Simulation summary

NH2-terminated α-cristobalite SiO2(101) (4.9 groups per nm²), reaction N-H* + InMe3 → N-InMe2* + CH4 (first ligand exchange), 1.63 nm² cell; r2SCAN+rVV10 (remark: the surface is metastable, as it has a lower form); TS bond length of the new H-C bond 1.47 Å; TS bond length of the new In-N bond 2.29 Å; saddle-point distance R(N···H) of the bond broken in the reaction 1.29 Å; saddle-point distance R(In···C) of the bond broken in the reaction 2.49 Å; transition-state ν_imag (lower bound) 1322 cm^-1